HSE06-D3(BJ)//r2SCAN+rVV10 gives the reaction N-H* + Cu(hfac)(vtms) → N-Cu(vtms)* + Hhfac (first ligand exchange; vtms = vinyltrimethylsilane) on β-Si3N4(0001) with 6.0 NH2 and 6.0 NH per nm² (1.50 nm² cell) a calculated band gap of the thin slab before the reaction step (surface states included) of 4.14 eV, a highest occupied level of the slab relative to the vacuum level before the reaction of -4.87 eV, an E_LUMO − E_vac of the slab before reaction of -0.73 eV, a calculated final-state band gap E_g of the thin slab (with surface states, without any gas-phase product) of 3.13 eV, an energy of the slab's highest occupied state with respect to vacuum after reaction and desorption of any gaseous byproduct of -4.63 eV and a slab LUMO energy relative to vacuum after the reaction step (any gaseous product removed) of -1.50 eV.

r2SCAN+rVV10 predicts that the reaction O-H* + B(OMe)3 → O-B(OMe)2* + MeOH (first ligand exchange) on α-cristobalite SiO2(101) with a single-silanol surface concentration of 4.9 × 10¹⁴ cm⁻² (in-plane supercell area of 1.63 nm²) has a calculated band gap of the thin slab before the reaction step (surface states included) of 6.71 eV, a calculated HOMO–LUMO gap of the thin slab at the TS (including surface states) of 5.50 eV and a calculated final-state band gap E_g of the thin slab (with surface states, without any gas-phase product) of 6.12 eV.

HSE06-D3(BJ)//r2SCAN+rVV10 predicts that the etch step (*Si)2(*SiCl)SiCl + ClF(g) → (*Si)2SiClF + *SiCl2 (ClF breaking the Si-Si dimer bond) on Cl-Si(100) surface (2×1, 1 Cl on each dimer atom) (simulation cell of 1.18 nm²) (remark: its k-points omit Γ, so the gap may be too wide) has a calculated initial thin-slab band gap including surface states of 1.95 eV, a highest occupied level of the slab relative to the vacuum level before reaction of -6.55 eV, a vacuum-aligned LUMO level of the starting slab of -4.60 eV and a calculated HOMO–LUMO gap of the thin slab at the transition state, including surface states of 1.86 eV.